First-principles data

formula  system  theory  remark  log10[uptake rate on Ru(0001) / uptake rate on HfO2] at 150 °C  log10[uptake rate on Ru(0001) / uptake rate on HfO2] at 250 °C
bare Ru(0001) surface relative to amorphous HfO2 with 6.7 OH nm⁻²  initial uptake of HfI4 after the inhibitor butylphosphonic acid (100 Pa; a layer with a one-molecule gap in each cell wherever it stays), under 10 Pa of precursor  transition-state theory on r2SCAN+rVV10 (no better than guessing on published processes)  this method missed its lab check on sticking probabilities; first steps on ideal surfaces, not a film's selectivity; one patch of a glass that a learned potential made; this approach missed its lab check on selectivity; uptake on HfO2 may be too high; uptake on Ru(0001) is rough  -16.9  -14.5